{"formula": "Cr₃N₄", "sg": "P6̄m2", "xc": "r²SCAN", "formation energy per atom [eV/atom]": -0.43}
{"formula": "Co₄NiAgS₈", "sg": "F4̄3m", "xc": "r²SCAN", "formation energy per atom [eV/atom]": -0.46}
{"formula": "Re₈B₈H", "sg": "P6̄m2", "case": "no spin", "xc": "r²SCAN", "formation energy per atom [eV/atom]": -0.27}
{"formula": "MgCd7Zn24Te31S", "sg": "R3m", "xc": "HSEsol", "formation energy per atom [eV/atom]": -0.59}
{"formula": "rhombohedral AlBiO₃", "xc": "HSE06", "formation energy per atom [eV/atom]": -2.08}
{"formula": "Fe₃Sb", "sg": "Pm3̄n", "xc": "r²SCAN", "formation energy per atom [eV/atom]": 0.11}
{"formula": "LuNaCs₂H₆", "sg": "Fm3̄m", "xc": "r²SCAN", "formation energy per atom [eV/atom]": -0.40}
{"formula": "Ti₅N₆", "sg": "Cmmm", "xc": "r²SCAN", "formation energy per atom [eV/atom]": -1.76}
{"formula": "Zr₅Se₈", "sg": "Cm", "xc": "r2SCAN+rVV10", "formation energy per atom [eV/atom]": -1.52}
{"formula": "CsLa8AlTi3Ta8O40", "sg": "P-1", "xc": "r²SCAN", "formation energy per atom [eV/atom]": -3.35}
{"formula": "ZnTl₂O₂", "sg": "Ibam", "xc": "r²SCAN", "formation energy per atom [eV/atom]": -0.86}
{"formula": "RbCs", "sg": "Pmma", "xc": "r²SCAN", "formation energy per atom [eV/atom]": -0.02}
{"formula": "MAX-phase InZr₂N", "xc": "r²SCAN", "formation energy per atom [eV/atom]": -1.22}
{"formula": "Co₂CeP₂", "sg": "P4/nmm", "xc": "r²SCAN", "formation energy per atom [eV/atom]": -1.03}
{"formula": "Nb₂B₃Sb", "sg": "Imma", "xc": "r²SCAN", "formation energy per atom [eV/atom]": -0.59}
{"formula": "Zn(IO3)2", "sg": "Pa-3", "xc": "r²SCAN", "formation energy per atom [eV/atom]": -0.59}
{"formula": "Cu₂KPSe₄", "sg": "P2₁3", "xc": "r2SCAN+rVV10", "formation energy per atom [eV/atom]": -0.36}
{"formula": "YRbSiS₄", "sg": "P2₁", "xc": "r²SCAN", "formation energy per atom [eV/atom]": -1.66}
{"formula": "Ge4Se7F2", "sg": "C2", "xc": "HSE06+D3", "formation energy per atom [eV/atom]": -0.68}
{"formula": "KMoO3", "sg": "Pm-3m", "xc": "r2SCAN+rVV10", "formation energy per atom [eV/atom]": -2.29}
{"formula": "NbHf₃C₃N", "sg": "Pm3̄m", "xc": "r²SCAN", "formation energy per atom [eV/atom]": -1.22}
{"formula": "ZnMgTe₂", "sg": "Pna2₁", "xc": "r²SCAN", "formation energy per atom [eV/atom]": -0.80}
{"formula": "MgZrBr3", "sg": "C2/m", "xc": "r²SCAN", "formation energy per atom [eV/atom]": -1.27}
{"formula": "CaCdZnAs2", "sg": "P3m1", "xc": "r²SCAN", "formation energy per atom [eV/atom]": -0.74}